Simulation summary

Crystal & Case & Theory & Remark & Single-point removal energy of neutral HfCl$_{2}$ with no geometry optimization [eV] \\
\hline
amorphous HfO2 with 6.7 OH per nm², then modified (added HCl: 5.0 per nm²) & recoil ejection of HfCl2 from the surface, outward normal recoil of the whole HfCl$_{2}$ group, 4 Hf-O and 1 Hf-Cl bonds to the surface, Hf 1.85 Å below the highest atom, 1.19 nm² cell at 0 K & PBEsol on r2SCAN geometries & not checked against measurements; a learned potential made the glass & 15.82 \\